| Crystal | Space group | System | Theory | Result |
|---|---|---|---|---|
| rhombohedral ordered BiSbSe1.5Te1.5 | R3m | [1-100] axis strained by +2%, remaining dimensions unchanged | PBE+D3 | theoretical Eg^dir 0.205 eV |
| cubic AuCd3 | Pm-3m | - | PET-OMat-S (machine-learned potential) | bulk modulus 60 GPa |